Relaxed structures from a DFT study of La on Zr's site next to N on O's site in HfZrO4 (Pc); polar orthorhombic phase, Hf and Zr in alternate (001) planes, on the O site with 2 Hf and 2 Zr at a mean 2.19 Å

They can include metastable forms, forms that only their symmetry keeps from distorting, and reference structures, such as a clean host or a free molecule. Many lattices were held, and may come from another functional. Learned potentials proposed many of the starting structures, and made any amorphous part.

A supercell with the defect (24 Hf, 1 La, 1 N, 95 O and 23 Zr atoms, charge +1, net moment 1 μB), relaxed in HSE06:
144
Lattice="-5.2731 -10.1022 5.0861 -5.25 5.0511 -10.1482 5.2808 -5.0511 -10.1641" pbc="T T T"
La 0.019 -1.164 -17.579
O -1.371 -4.834 -16.504
O -1.533 0.234 -16.298
O -0.8 -2.216 -15.637
Hf -2.428 -6.182 -15.267
Hf 0.206 -3.872 -15.186
Hf -2.523 -1.216 -15.146
O -3.813 -5.199 -13.985
O -1.171 -4.83 -13.961
O -3.878 -0.178 -13.932
O -1.295 0.088 -13.811
O -4.466 -7.841 -13.489
O -1.867 -7.136 -13.491
O -4.557 -2.87 -13.428
O 0.765 -2.894 -13.392
O -1.984 -2.18 -13.268
Zr -2.574 -8.866 -12.856
Zr -5.405 -6.228 -12.733
Zr -0.108 -6.2 -12.697
Zr -2.787 -3.895 -12.663
Zr -0.152 -1.255 -12.652
Zr 2.52 -3.909 -12.641
Zr -2.821 1.153 -12.645
O -1.483 -9.987 -11.428
O -3.986 -5.318 -11.391
O 1.252 -5.239 -11.396
O -1.356 -4.862 -11.4
O 3.886 -4.896 -11.407
O -4.03 -0.203 -11.4
O -1.396 0.184 -11.352
N -4.04 -9.221 -11.288
O -0.816 -7.309 -10.952
O -3.396 -8.093 -10.903
O -5.983 -7.178 -10.933
O 1.939 -2.866 -10.861
O -3.35 2.221 -10.931
O -3.344 -2.916 -10.824
O -5.965 -2.2 -10.848
O -0.682 -2.207 -10.833
Hf 0.189 -8.912 -10.15
Hf -5.081 1.148 -10.151
Hf -2.383 -6.15 -10.109
Hf 2.851 -6.232 -10.108
Hf -5.082 -3.888 -10.137
Hf 0.231 -3.877 -10.128
Hf -2.434 -1.21 -10.148
Hf -2.35 -11.333 -10.031
Hf -5.479 -8.728 -9.785
O -3.887 -10.262 -8.973
O -1.173 -9.943 -8.877
O 1.422 -5.256 -8.866
O -3.823 -5.247 -8.869
O -6.472 -4.904 -8.878
O -1.207 -4.901 -8.907
O 4.015 -4.753 -8.901
O -3.811 -0.286 -8.884
O -6.449 0.155 -8.895
O -1.194 0.172 -8.87
O -7.031 -7.417 -8.548
O -4.464 2.042 -8.455
O 0.685 -7.93 -8.37
O -1.918 -7.268 -8.404
O 3.324 -7.277 -8.389
O -1.893 -12.307 -8.317
O -4.583 -2.916 -8.311
O 0.715 -2.884 -8.346
O -7.178 -2.181 -8.341
O -1.906 -2.199 -8.346
O -4.514 -7.878 -8.217
Zr -2.776 1.157 -7.659
Zr -0.101 -11.295 -7.581
Zr -2.773 -8.942 -7.606
Zr 2.483 -8.914 -7.641
Zr -5.409 -6.171 -7.56
Zr -0.142 -6.249 -7.582
Zr -8.052 -3.852 -7.596
Zr 2.489 -3.872 -7.593
Zr -2.786 -3.85 -7.597
Zr -5.395 -1.18 -7.607
Zr -0.143 -1.192 -7.613
O -4.031 -10.3 -6.36
O 1.234 -10.275 -6.34
O -1.398 -9.929 -6.341
O -9.305 -5.223 -6.317
O -4.036 -5.221 -6.311
O 1.174 -5.22 -6.315
O -6.671 -4.865 -6.327
O -1.43 -4.872 -6.343
O -4.005 -0.12 -6.32
O -1.395 0.204 -6.313
O -3.483 2.439 -5.93
O -0.712 -12.297 -5.794
O -3.339 -7.927 -5.773
O 1.867 -7.894 -5.841
O -5.993 -7.251 -5.823
O -0.739 -7.25 -5.803
O -8.602 -2.817 -5.824
O -3.346 -2.826 -5.806
O 1.878 -2.81 -5.817
O -5.969 -2.17 -5.796
O -0.73 -2.186 -5.807
Hf 0.196 -13.959 -5.05
Hf -2.445 -11.278 -5.064
Hf -5.084 -8.941 -5.084
Hf 0.175 -8.919 -5.079
Hf -7.7 -6.245 -5.074
Hf -2.457 -6.226 -5.06
Hf 0.169 -3.858 -5.07
Hf -5.045 -3.832 -5.072
Hf -2.424 -1.161 -5.066
O -3.845 -10.287 -3.828
O -1.212 -9.907 -3.83
O -3.814 -5.219 -3.796
O -8.957 -5.123 -3.842
O -6.383 -4.869 -3.821
O -1.208 -4.863 -3.816
O -3.812 -0.176 -3.795
O -1.184 0.179 -3.795
O -1.936 -12.246 -3.253
O -4.568 -7.926 -3.28
O -7.18 -7.225 -3.29
O -1.935 -7.225 -3.267
O 0.732 -2.855 -3.28
O -4.56 -2.85 -3.276
O -1.919 -2.184 -3.282
Zr -2.793 -8.915 -2.552
Zr -5.409 -6.262 -2.516
Zr -0.183 -6.242 -2.532
Zr -2.791 -3.856 -2.52
Zr -0.15 -1.192 -2.512
O -4.034 -10.277 -1.27
O -1.397 -9.872 -1.269
O -1.445 -4.895 -1.265
O -4.087 -5.217 -1.245
O -3.368 -7.901 -0.734
O -5.992 -7.279 -0.69
O -3.401 -2.83 -0.72
O -0.74 -2.232 -0.734
Hf -2.468 -11.243 -0.042
Hf -5.072 -8.95 0.014
Hf -2.457 -6.243 0.014
O -3.819 -10.3 1.272
O -3.836 -5.236 1.265
O -4.56 -7.927 1.799
